With PET-MAD-S 1.6 (machine-learned potential), we obtain for MgZnO2 in P63mc (at 6 GPa) a volume of 11.3 Å³/atom.